Calculated properties

r2SCAN+rVV10 gives a free-standing (001) film of 6 cation layers cut from antipolar orthorhombic (Pbca) HfO2 (indexed on a 10.0 × 5.2 × 5.0 Å cell, bare, doped with 1 Al for Hf and 1 interstitial H per 52 Å² cell, dopants in the second cation layer) (remark: not checked against measurements; includes a lasting rearrangement of the host; includes a move of the H to the surface) an energy to incorporate Al from α-Al₂O₃ and H2O while expelling monoclinic HfO2 of -0.750 eV per Al and a doping-induced change in the vacuum level difference (dopant-side surface minus opposite surface) of -1.01 eV.

r2SCAN+rVV10 gives a free-standing (110) film of 6 cation layers cut from rutile (P42/mnm) SnO2 (2×1 cell, bare, doped with 2 Al for Sn and 1 O vacancy per 43 Å² cell, dopants in the second cation layer) (remark: not checked against measurements) a solution energy (taking up corundum and giving off rutile SnO2) of 1.238 eV per Al and a doping-induced change in the vacuum level difference (dopant-side surface minus opposite surface) of 0.05 eV.

PBEsol on r2SCAN+rVV10 geometries predicts that a substrate-free ZrO2 film 6 cation layers thick, cut parallel to the (-111) plane of the monoclinic P21/c crystal (2 H2O per face per 44 Å² cell, with 2 Al substituting Zr and 1 O vacancy in the same cell, dopants in cation layer 2) (remark: not checked against measurements) has a solution energy relative to corundum and monoclinic ZrO2 of 0.996 eV per Al.